Calculated properties

crystal & space group & case & theory & remark & result \\
\hline
rutile SnO$_2$ & - & Cr atom occupying a Sn lattice site, charge 0, spin 1, about D2h symmetry, nucleus: O with 1 Cr at 1.93 Å and 2 Sn at 2.11 Å, 1.93 Å from the atom with the most spin, mean of 2 alike & DD-PBE0 on HSE06 geometries & - & isotropic ¹⁷O HFCC 5.19 MHz; ¹⁷O dipolar hyperfine coupling T (A∥ = a$_{iso}$ + 2T) 3.03 MHz; C$_Q$(¹⁷O) 4.80 MHz; local spin population from Voronoi analysis -0.044 electrons \\
rutile TiO2 & P42/mnm & Mn on Ti's site, charge -1, spin 2, about D2h symmetry, nucleus: O with 2 Ti at 1.86 to 1.87 Å and 1 Mn at 2.09 Å, 2.09 Å from the atom with the most spin, mean of 2 alike & DD-PBE0 on HSE06 geometries & - & isotropic ¹⁷O HFCC -13.7 MHz; ¹⁷O dipolar hyperfine coupling T (A∥ = a$_{iso}$ + 2T) -0.82 MHz; C$_Q$(¹⁷O) -1.70 MHz; local spin population from Voronoi analysis 0.037 electrons \\
HfZrO4 & Pc & W on Hf's site next to interstitial O, polar orthorhombic phase, Hf and Zr in alternate (001) planes, charge -2, spin 1, about C1 symmetry, nucleus: O with 1 W at 2.01 Å, 1 Zr at 2.11 Å and 1 Hf at 2.15 Å, 2.01 Å from the atom with the most spin & PBEsol on HSE06 geometries & - & isotropic ¹⁷O HFCC 2.34 MHz; ¹⁷O dipolar hyperfine coupling T (A∥ = a$_{iso}$ + 2T) -2.20 MHz; C$_Q$(¹⁷O) 2.71 MHz; local spin population from Voronoi analysis 0.073 electrons \\
β-Ga$_2$O$_3$ & - & Au atom occupying a Ga lattice site, charge -1, spin 1/2, on the Ga site with 6 O at a mean 2.00 Å, about C1 symmetry, nucleus: O with 2 Ga at 1.80 Å and 1 Au at 2.09 Å, 2.09 Å from the atom with the most spin & r2SCAN on HSE06 geometries & in a test radical the isotropic part was over 25% off the all-electron value & isotropic ¹⁷O HFCC -87.1 MHz; ¹⁷O dipolar hyperfine coupling T (A∥ = a$_{iso}$ + 2T) -13.2 MHz \\
monoclinic HfO$_2$ & - & vanadium atom occupying a Hf lattice site, charge -2, spin 3/2, about C1 symmetry, nucleus: O with 3 Hf at 2.07 to 2.12 Å, 2.67 Å from the atom with the most spin & DD-PBE0 on HSE06 geometries & - & isotropic ¹⁷O HFCC -7.31 MHz; ¹⁷O dipolar hyperfine coupling T (A∥ = a$_{iso}$ + 2T) -1.10 MHz; C$_Q$(¹⁷O) 2.00 MHz; local spin population from Voronoi analysis 0.030 electrons \\
α-Al2O3 & R-3c & Hf on Al's site next to interstitial H, charge +1, spin 1/2, about C1 symmetry, nucleus: O with 3 Al at 1.86 to 1.99 Å, 1 Hf at 2.00 Å and 1 H at 2.10 Å, 2.1 Å from the atom with the most spin, mean of 2 alike & r2SCAN on HSE06 geometries & this charge is never the stable one; in a test radical the isotropic part was over 25% off the all-electron value & isotropic ¹⁷O HFCC -11.9 MHz; ¹⁷O dipolar hyperfine coupling T (A∥ = a$_{iso}$ + 2T) -7.85 MHz \\
hafnon (HfSiO$_4$) & - & N atom occupying an O lattice site adjacent to a Si-on-Hf antisite, charge 0, spin 1/2, about Cs symmetry, nucleus: O with 1 Si at 1.63 Å and 2 Hf at 2.12 to 2.28 Å, 2.92 Å from the atom with the most spin, mean of 2 alike & r2SCAN on HSE06 geometries & in a test radical the isotropic part was over 25% off the all-electron value & isotropic ¹⁷O HFCC -1.27 MHz; ¹⁷O dipolar hyperfine coupling T (A∥ = a$_{iso}$ + 2T) -2.23 MHz \\
cubic MgO & Fm$\bar{3}$m, cubic & Ga atom occupying a Mg lattice site adjacent to a Ga atom occupying a Mg lattice site, charge +1, spin 1/2, about C2v symmetry, nucleus: O with 1 Ga at 2.07 Å and 5 Mg at 2.09 to 2.13 Å, 2.07 Å from the atom with the most spin, mean of 2 alike & DD-PBE0 on HSE06 geometries & this charge is never the stable one & isotropic ¹⁷O HFCC -116 MHz; ¹⁷O dipolar hyperfine coupling T (A∥ = a$_{iso}$ + 2T) -10.2 MHz; C$_Q$(¹⁷O) -1.60 MHz; local spin population from Voronoi analysis 0.069 electrons \\